## Hf2TaWSi2 (P-4m2)
PET-OMat-S (machine-learned potential) results
remark: doubtful: the cell and its end members may not have kept one structure
energy of mixing from HfTaSi and HfWSi in the P4/nmm structure: -22.06 meV/atom